Simulation summary

[CHGNet 0.3.0 (machine-learned potential)] BaMnGe in P4/nmm, no. 129, -2.4% biaxial strain parallel to (001), zero out-of-plane strain: energy relative to the unstrained cell = 5.404 meV/atom, mean in-plane stress, positive in tension = -0.991 GPa